Computed values

When ZrIrCu (Cmcm) (at 5 GPa) is calculated with GGA-PBEsol, the wavenumber of the lowest-lying optical phonon at the Brillouin zone centre (negative if imaginary) is 94.27 cm⁻¹. We ran WC on TaIrSi (F-43m) and found that its theoretical smallest direct gap is 1.345 eV. Measurements on LiInTe2 (tetragonal, I-42d) find a band gap of 1.5 eV (direct). When LiInTe2 (P-3m1) is calculated with QSGW, the theoretical bandgap energy is 1.1 eV. We ran GGA-PBEsol on Al2As3In (Imm2, No. 44) (-1.2% biaxial strain in the (001) plane) (remark: without LO-TO splitting) and found that its highest optical phonon frequency at Γ is 357 cm⁻¹.